Simulation summary

MS-B86bl predicts that Sb2Ga2Se3Te3 (space group P2/m) has a calculated band gap of 0.0 eV.
PBEsol gives PbZn3Se4 (space group R3m) a volume of 26 Å3/atom.